DFT results

Cu on the Co site at the Σ11 (113)[1-10] symmetric tilt grain boundary in fluorite CoSi<sub>2</sub> (lowest-energy site, one solute atom per 0.94 nm²) was studied in r2SCAN, where its minimum Cu-Si distance from the solute equals 2.34 Å, its minimum Cu-Co distance from the solute equals 2.65 Å and its Voronoi cell volume of the Cu solute equals 12.2 Å^3.